Within DD-PBE0 on HSE06 geometries, an Y–vacancy defect pair (Y_{Al}–Va_{Al}) in 2H-AlN (charge 0, spin 3/2, about Cs symmetry, nucleus: N with 2 Al at 1.82 Å and 1 Y at 2.16 Å, 3.29 Å from the atom with the most spin) is found to have an a_iso(¹⁴N) of 7.79 MHz, a ¹⁴N anisotropic hyperfine constant b (A∥ = a + 2b) of 11.6 MHz, a quadrupolar coupling constant CQ for nitrogen-14 of 6.22 MHz and a spin density integrated over the atom's Voronoi cell of 0.784 electrons.
Within r²SCAN on HSE06 geometries, a Co-for-Si substitution in Si₂N₂O (Cmc2₁) (charge 0, spin 5/2, about C1 symmetry, nucleus: N with 2 Si at 1.72 Å and 1 Co at 1.81 Å, 1.81 Å from the atom with the most spin) (remark: in a test radical the isotropic part was over 25% off the all-electron value) is found to have an a_iso(¹⁴N) of 9.77 MHz and a ¹⁴N anisotropic hyperfine constant b (A∥ = a + 2b) of -2.07 MHz.
Ni on B's site in BN (F-43m) (charge 0, spin 3/2, about Td symmetry, nucleus: N with 3 B at 1.53 Å and 1 Ni at 1.79 Å, 1.79 Å from the atom with the most spin, mean of 4 alike) was studied in HSE06, where its a_iso(¹⁴N) equals 5.97 MHz, its ¹⁴N anisotropic hyperfine constant b (A∥ = a + 2b) equals 3.88 MHz, its quadrupolar coupling constant CQ for nitrogen-14 equals -0.60 MHz, its EFG asymmetry (Vxx − Vyy)/Vzz equals 0.00, its spin density integrated over the atom's Voronoi cell equals 0.216 electrons and its s-projected spin magnetization within the atom's PAW sphere equals 0.009 electrons.
Within HSE06, interstitial Rh in wurtzite GaN (charge +1, spin 1, about C3v symmetry, nucleus: N with 4 Ga at 1.94 to 1.95 Å, 5.52 Å from the atom with the most spin, mean of 3 alike) is found to have an a_iso(¹⁴N) of 1.20 MHz, a ¹⁴N anisotropic hyperfine constant b (A∥ = a + 2b) of 0.18 MHz, a quadrupolar coupling constant CQ for nitrogen-14 of 0.05 MHz, a spin density integrated over the atom's Voronoi cell of 0.007 electrons, a s-projected spin magnetization within the atom's PAW sphere of 0.001 electrons and a spin-up minus spin-down p occupation in the atom's PAW sphere of 0.004 electrons.